Q: What does DFT (LDA) give for the (001) surface of CsVSe2 (C2/c) (5.3 Å film) (remark: doubtful: it includes the strain energy of another functional's geometry)?
A: The surface energy per unit area is 0.61 J m-2.